Calculated properties

Crystal, System, Theory, Remark, Isotropic ²⁷Al hyperfine coupling a [MHz], Axial ²⁷Al hyperfine coupling b (A∥ = a + 2b) [MHz]
sapphire (alumina), "C_O-N_O complex, charge 0, spin 1/2, about C1 symmetry, nucleus: Al with 5 O at 1.84 to 2.01 Å and 1 N at 1.92 Å, 2.81 Å from the atom with the most spin", HSE, the isotropic part lacks core polarization, 62.6, 3.88